Computed values

Q: What does PBEsol give for PtRuNi2Al4 (Amm2)?
A: The volume is 12.8 Å^3/atom.

Q: What does vdW-DF give for orthorhombic NbVN2 (Fdd2)?
A: The volume is 10.2 Å^3/atom.

Q: What does r2SCAN give for hexagonal CaSc2Zn6 (P6/mmm)?
A: The near-Fermi-level density of states (DOS, window half-width ≈ 0.2 eV) is 0.493 states/eV per atom.

In the lab, unstrained NaCrS2 (R-3m) shows an ordered moment of 2.48 μB (for Cr, powder neutron diffraction).
Task: estimate the HSE06 result for NaCrS2 (P-3m1) (on the lattice of NaRhS2).
Answer: elastic tensor component C44 36.65 GPa, maximum local spin moment 3.005 Bohr magnetons, Poisson's ratio ν_H in the Hill approximation 0.239, v_L (polycrystal) 6.303 km s⁻¹, v_t (polycrystal) 3.692 km s⁻¹ and elastic Debye temperature θ_D 467.7 K